Computed values

Experimentally, U3Si (I4/mcm) has a formation enthalpy of -22 kcal/mol (298 K). Calculations on tetragonal U3Si (#140) with BEEF-vdW yield a formation enthalpy of -0.27 eV/atom.

With B3LYP, we obtain for inverse spinel MgFe2O4 (#74) (remark: the highest polar mode's) an ωTO(Γ) of 669 1/cm.